DFT results

(010) orthorhombic Al₄AuPdY₂ surface (#38), 4.3 Å thick by r2SCAN+rVV10 -> work function 4.05 eV
AgAlZr, film, in (001) orientation,, approximately 11 Å thick, indexed in the unit cell of the ordered structure by HSE06 hybrid DFT -> work function 3.83 eV
Ti2Ni2Sn (P42/mnm), (100) surface, 6.7 Å film by GAM -> work function 3.78 eV
(010) monoclinic AgAu₄Cu₃Sn₄ surface (#12), 13.1 Å thick by r2SCAN meta-GGA (remark: doubtful: the k-mesh, or the interpolation on it, may be too coarse) -> work function 4.66 eV
Ir2Rh (I4/mmm), (101) surface, 10.5 Å film by vdW-DF3-opt2 -> work function 5.31 eV
(010) orthorhombic Au₅Pt surface (#65), 11.9 Å thick by HSE06 hybrid DFT (remark: doubtful: the k-mesh, or the interpolation on it, may be too coarse) -> work function 5.18 eV
(110) Heusler alloy GeRu₂Ti surface, 4.3 Å thick by TASK -> work function 3.96 eV
(112̄0) rhombohedral STeY₂ surface (#160), 5.9 Å thick by r2SCAN meta-GGA -> work function 3.11 eV
(010) monoclinic MoNTa surface (#8), 7.3 Å thick by r2SCAN+D3(BJ) -> work function 3.85 eV
(100) orthorhombic CaLa₂Ni₂ surface (#65), 4.1 Å thick by HSE06 hybrid DFT -> work function 2.11 eV
(100) orthorhombic HfOTi₂ surface (#65), 9.2 Å thick by HSE06 hybrid DFT -> work function 4.05 eV
(110) tetragonal CuPt₂Ti surface (#123), 9.1 Å thick by TM -> work function 4.81 eV